DFT-PBEsol gives tetragonal Rb₂Na₂SeTe (P4mm) a bulk modulus of 19 GPa.
rVV10 gives monoclinic ordered InTe₀.₅Se₀.₅ (Cm) (+2% [010] uniaxial strain) (remark: doubtful: it relaxed to a cell whose proportions differ from the given one's by over 8%) a lowest optical phonon at the zone centre (negative if imaginary) of 47.02 cm⁻¹.
hybrid DFT (HSE06) gives tetragonal YRu₂GeAs (I4mm) (remark: without LO-TO splitting) a highest zone-center phonon of 301 cm-1.
optPBE-vdW predicts that orthorhombic intermetallic RhPdZnGa (Cmm2) has a density of states within about 0.4 eV of the Fermi level of 0.372 states/eV per atom.